Computed values

VSi2, (0001) thin film, approx. thickness 11 Å, Nb instead of the outermost V by DFT (LDA) (remark: doubtful) -> WF 4.0 eV
GeCrTe3 (space group R-3, #148), free-standing 2D crystal, layer count 2 by r²SCAN+rVV10 -> theoretical energy band gap 0.6 eV; vs measured: bulk GeCrTe3 (R-3): band gap = 0.6 eV (indirect, approximate)
chalcopyrite InAgSe2 (1 1 0) (space group I-42d, #122), 10.7 Å thick layer by r²SCAN+D3(BJ)-ATM -> electron affinity (EA) 4.5 eV
griceite (LiF), neutral Li self-interstitial, 54-atom cell, Li-rich growth conditions by DFT-PBEsol (remark: doubtful: it includes the strain energy of another functional's geometry) -> E_f 4.8 eV
hexagonal ZnTe (space group P63mc, #186), neutral missing Te atom, 36 atoms/cell by DFT-PBEsol -> average nearest-neighbor outward relaxation at the defect site -0.129 Å, largest host-atom relaxation distance 1.176 Å
Ta3Ge2Si4 (space group C222) by DFT-PBE -> formation energy -0.4 eV/atom
TiZrO4 (space group I-4m2, #119) by DFT-PBEsol -> average volume per atom 13 Å3/atom
InAlGaP3 (space group P3m1, #156) by DFT-HSE06 -> theoretical smallest direct gap 2.002 eV
TiV2TaO8 (space group Pm) by DFT-r2SCAN -> ρ 5.964 g/cm^3, mean distance to the closest neighbouring atom 1.918 Å, cell parameter a 4.627 Å, b-axis lattice constant 2.973 Å, c lattice constant 9.284 Å, conventional unit cell angle β 90.80 degrees
TiS, (11-20) film, about 11 Å thick, with Se for the outermost S by DFT-PBEsol -> electronic density of states near the Fermi level (within about 0.2 eV) 0.575 states/eV per atom, near-E_F spin polarization 14.22 %, maximum local spin moment 0.870 μ_B
Si3CGe2 (1 0 0) (space group Imm2, #44), 5.5 Å thick layer by DFT-PBE -> WF 4.9 eV
brookite TiO2 (0 1 0) (space group Pbca, #61), 9.3 Å thick layer by DFT-r2SCAN -> surface energy γ 1.1 J m-2; vs measured: TiO2 (brookite, Pbca): mean surface energy = 1 J/m² (calorimetry)